Calculations on a surface Ru atom (bonded to 9 Ru, and to C of the adsorbate; level with the adsorbate-free surface's top heavy atom) beside intact adsorbed (benzene)(1,3-cyclohexadiene)ruthenium on clean Ru(0001) surface (adsorbate coverage of 0.99 per nm²) with r2SCAN on r2SCAN+rVV10 geometries (remark: partly dissociated, with a bond stretched by over 18%; at best metastable, as a reacted form is lower) yield a ground-state partial charge on Ru from Bader analysis of 0.12 e and a Bader charge on core-ionised Ru, counting the hole's positive charge of -0.20 e.
Calculations on a surface Ru atom (bonded to 6 Al and 4 Ru, and to O of the adsorbate; level with the adsorbate-free surface's top heavy atom; one of 2 alike) beside adsorbed atomic O on bare RuAl(110) (coverage 1.00 per nm²) with r2SCAN on r2SCAN+rVV10 geometries yield a ground-state partial charge on Ru from Bader analysis of -1.15 e and a Bader charge on core-ionised Ru, counting the hole's positive charge of -1.11 e.